RbGeCl3 [P21/m]
functional: r2SCAN+rVV10
D$_{calc}$: 2.97 g/cm³

SrMgGe$_{2}$O$_{6}$ [C2/c, No. 15]
functional: DFT-r2SCAN
D$_{calc}$: 4.04 g/cm³

La$_{2}$AlCrO$_{6}$ [C2/m, No. 12]
functional: r2SCAN+U
D$_{calc}$: 6.63 g/cm³

Sc$_{3}$RhO [I4/mcm, No. 140]
functional: DFT-r2SCAN
D$_{calc}$: 5.24 g/cm³

orthorhombic KNbO$_{3}$
functional: DFT-r2SCAN
D$_{calc}$: 4.59 g/cm³
experiment: density 4.62 g/cm³ (distorted perovskite)

Sc$_{3}$PdN [Cmcm, No. 63]
functional: DFT-r2SCAN
D$_{calc}$: 5.09 g/cm³

CuRh5Sc2B2 [P4/mbm]
functional: DFT-r2SCAN
D$_{calc}$: 8.84 g/cm³

Y$_{5}$In$_{3}$ [P6$_{3}$/mcm, No. 193]
functional: DFT-r2SCAN
D$_{calc}$: 5.56 g/cm³

C15 YbCo$_{2}$
functional: DFT-r2SCAN
remark: elastically unstable
D$_{calc}$: 10.8 g/cm³

La$_{5}$AgTe$_{8}$ [I$\bar{4}$, No. 82]
functional: r2SCAN+rVV10
D$_{calc}$: 6.78 g/cm³

abhurite (Sn$_{21}$O$_{6}$(OH)$_{14}$Cl$_{16}$)
functional: DFT-r2SCAN
D$_{calc}$: 4.34 g/cm³
experiment: density 4.42 g/cm³

Pd$_{4}$Cu$_{3}$As [I4/mmm, No. 139]
functional: DFT-r2SCAN
remark: elastically unstable
D$_{calc}$: 10.5 g/cm³

LaMoF6 [C2/m]
functional: r2SCAN+U
D$_{calc}$: 5.08 g/cm³

LaAg$_{5}$Te$_{4}$ [Immm, No. 71]
functional: r2SCAN+rVV10
remark: elastically unstable
D$_{calc}$: 7.14 g/cm³

Sr$_{5}$Ru$_{4}$O$_{15}$ [P$\bar{3}$c1, No. 165]
functional: DFT-r2SCAN
D$_{calc}$: 5.98 g/cm³

KIO$_{3}$ [R3, No. 146]
functional: DFT-r2SCAN
D$_{calc}$: 4.00 g/cm³
experiment: KIO3 (triclinic, P1): density 3.89 g/cm³